Calculated properties

r²SCAN+rVV10 run on orthorhombic ZnLuRbTe2S (Cmcm, #63) finished: V/N = 29.3 Å³ per atom
r²SCAN+rVV10 run on CrGeTe4 (Imma) finished: V/N = 27.7 Å³ per atom
r²SCAN+U run on LiCuCoF6 (P42nm) finished: V/N = 10.7 Å³ per atom
r²SCAN run on rhombohedral SnRb2Te3O12 (R-3m, #166) finished: V/N = 14.8 Å³ per atom
r²SCAN run on CoRuAlGe (F-43m) finished: V/N = 12.5 Å³ per atom
r²SCAN run on orthorhombic Al3VTi2 (Cmmm, #65) finished: V/N = 15.6 Å³ per atom
r²SCAN run on orthorhombic Mo6Ta5Hf (Immm, #71) finished: V/N = 16.9 Å³ per atom
r²SCAN+rVV10 run on orthorhombic NaRb2GeBr5 (Cmc2_1, #36) finished: V/N = 33.0 Å³ per atom
r²SCAN+rVV10 run on rhombohedral NpIn2HgCl6 (R3, #146) finished: V/N = 34.6 Å³ per atom
r²SCAN run on Ra3Bi2MgO9 (P-3m1) finished: V/N = 15.4 Å³ per atom
r²SCAN run on orthorhombic FeDyB4 (Pbam, #55) finished: V/N = 9.5 Å³ per atom
r²SCAN run on rhombohedral Zn8MgSc3 (R3m, #160) finished: V/N = 16.4 Å³ per atom